Simulation summary

DFT (PBEsol) run on Cu3AgGa4O8 (space group R-3m, rhombohedral) finished: incompressibility = 164 GPa